Simulation summary

Within r2SCAN, the (10-11) surface of LuSc2N (P63/mmc) is found to have a specific surface energy of 1.50 J m-2.

Within vdW-DF3-opt2, CuNb8Si2S16F6 (P-3m1) is found to have a mass density of 4.03 g/cm³, an energy above the convex hull of competing phases of 36 meV/atom and a DOS at EF of 0.43 per eV per atom.

Cr2W3O12 (Pbcn) was studied in HSE06, where its calculated VBM–CBM gap equals 4.64 eV.

Within r2SCAN, Ba3Sc2O5F2 (I4/mmm) is found to have a total magnetic moment per atom of 0.00 μB per atom.

a (111)-oriented ordered Na0.5Li0.5F surface (P4/mmm) was studied in r2SCAN (remark: perhaps lowered by a distortion), where its specific surface energy equals 0.37 J m-2.

Within r2SCAN, Ce6UO15 (P3m1) is found to have a mean atomic volume of 13.5 Å³/atom.

CoNi2H (P-3m1) (double counting: fixed, kelvin: 600) was studied in r2SCAN+DMFT at 600 K with a fixed double counting, where its magnetic-ion share of the DMFT DOS at the gap edge where that share is smaller (0 if gapless or if a wide band sets the gap) equals 0.00 %.

LaCuMgS3 (Cmcm) was studied in DD-r2SCANH with spin-orbit coupling, where its difference between the lowest direct and fundamental band gaps (E_dir − Eg) in DD-r2SCANH equals 0.21 eV.

Zn2AlSiPSe4 (C222) was studied in HSE06, where its calculated VBM–CBM gap equals 2.69 eV.

a (001)-oriented Ta2ReFeAl2 surface (Cmcm) was studied in r2SCAN, where its specific surface energy equals 2.57 J m-2.

Within rev-vdW-DF2, Al8O7Cl8 (Cmm2) is found to have a mass density of 2.84 g/cm³.

Within HSE06, OsW7O24 (P1) is found to have a site magnetic moment (max.) of 0.64 μB and a Js of 0.00 T.

Within r2SCAN+U, LiSr8Cu3(AsO4)7(SO4) (P1) is found to have a bulk elastic modulus of 60 GPa.

Ca2PaN3 (C2/c) was studied in HSE06, where its calculated VBM–CBM gap equals 2.57 eV.

Within HSE06, GdAg24Al7F48 (P-1) is found to have a calculated VBM–CBM gap of 3.22 eV.

Cs2PbHf2O6 (I4/mmm) was studied in r2SCAN, where its total magnetic moment per atom equals 0.00 μB per atom.